Simulation summary

| compound | space group | system | functional | electron affinity [eV] |
|---|---|---|---|---|
| (100)-oriented vanadium(III) oxyfluoride surface | Pnma | 10.5 Å film | DFT-HSE06 | 3.15 |